First-principles data

Formula; Symmetry; Case; Method; Remark; Result
GaP; -; substitutional H on the P site (H(P)), charge q = 0, off-site relaxation of H, quasi-interstitial beside the vacant site; HSE06; -; "on-site force constant of H along the softest direction 1.8 eV/Å²; intermediate principal on-site spring constant k_mid of hydrogen 2.2 eV/Å²; on-site force constant of H along the stiffest direction 2.7 eV/Å²"
gas-phase dissociation W(tBu)Cl5 → W(tBu)Cl4 + Cl; -; -; PBE0-D3(BJ)//ωB97X-D3(BJ); not checked against measurements; dissociation energy at 0 K 1.91 eV
bare Mo(110); -; ordered monolayer of the thiol C11H22S (R-SH → RS* + ½ H2, R = undec-10-enyl), 3.58 molecules per nm², 1 per cell; rev-vdW-DF2; not checked against measurements; "ΔE_rxn per molecule (vs uncoated surface + gas, negative if favourable) -3.35 eV; reaction energy per unit area relative to the uncoated surface and gas-phase molecules (negative = favorable) -12.0 eV/nm²; Φ_bare 4.82 eV"
FeH(CO)2 → Fe(CO)2 + H (gas phase); -; -; ωB97M-V//ωB97X-D3(BJ); "not checked against measurements; the double hybrid and the other functionals disagree; a ground state's spin is unsure"; dissociation energy at 0 K 2.48 eV
(Y, Ti)-codoped Hf0.5Zr0.5O2 in the antipolar Pbca structure (12.5% and 6.25% cation substitution, respectively, with compensating vacancies at 3.12% of O sites); -; zero external stress, random alloy modelled by one Hf13Zr13Y4Ti2O62 SQS; r2SCAN+rVV10; not checked against measurements; relative energy with respect to the ferroelectric Pca2_1 phase -7.9 meV per formula unit
wurtzite AlN doped with 8.33% Sc on the cation sites; -; (0001)-oriented film at -3% biaxial strain, single Al44Sc4N48 special quasirandom structure, monodomain; r2SCAN+rVV10; not checked against measurements; substrate-clamped piezoelectric constant d33,f in the out-of-plane direction 2.65 pm/V
4H-CSi; -; substitutional Cl on the C site (Cl(C)), 4H polytype, charge 0, spin 1/2, on the hexagonal site of C, about Cs symmetry, nucleus: Cl with 3 Si at 2.20 to 2.51 Å, part of the defect, 2.51 Å from the atom with the most spin; HSE06; -; "³⁵Cl NQCC 19.9 MHz; η 0.82; Voronoi atomic spin population ρ 0.017 electrons; atomic s spin population ρs (PAW sphere) 0.004 electrons; atomic p spin population ρp (PAW sphere) 0.008 electrons; integrated d spin density inside the atomic PAW sphere 0.001 electrons"
Ti(cyclo[CCHCHCHCH])(CH3)2Cp adsorbed on Si-terminated C49-TiSi2(021) (axes a < c < b); -; -; r2SCAN+rVV10//rev-vdW-DF2; the same calculation in rev-vdW-DF2 missed its lab check; ΔEf (vs. Ti(s), CH4(g), H2(g)) 11.71 eV
GaInO4Zn; P2/m; substitutional F on the O site (F(O)), Ga/Zn row ordering, q = +1, O site with bond lengths Zn–O 1.98 Å (×1) and In–O 2.15–2.17 Å (×3); r2SCAN; -; q_Bader(O) for one atom 4.3 Å from the defect center -1.30 e
free-standing (011) slab of monoclinic (P21/c) HfO2 with 8 cation layers; -; H2O uptake: 1 per 37 Å² per face; PBEsol on r2SCAN+rVV10 geometries; not checked against measurements; E_form from bulk monoclinic P21/c and free molecular H2O at 0 K 202.7 meV per cation
(CH3)2NNH2(a) → CH3N(CH2)NH2(a) + H(a) on the Ru(0001) facet; -; -; harmonic transition-state theory on r2SCAN+rVV10//rev-vdW-DF2; the same calculation in rev-vdW-DF2 missed its lab check on barriers; "log10 of the forward rate coefficient in s⁻¹ at 200 °C 8.2; log10 of the forward rate coefficient in s⁻¹ at 300 °C 9.0; log10 of the forward rate coefficient in s⁻¹ at 400 °C 9.5; log10 of the reverse rate constant in s⁻¹ at 300 °C, per site at unit coverages 3.3; base-10 logarithm of the reactive sticking coefficient at 300 °C 0.0"
[Cu(H2PO4)(H2O)4]+ (solvent: water); -; "square pyramidal, doublet, ligand bound by 1 phosphoryl O, protonated at phosphoryl O ×2; ligand, in any protonation state: phosphate"; B3LYP-D4/C-PCM with 12 explicit outer waters; -; "dav(Cu–O_phosphoryl) 1.955 Å; average Cu–OH₂ bond length 2.074 Å; count of donated hydrogen bonds to outer-sphere water 9; number of H-bonds accepted from outer-shell waters 6"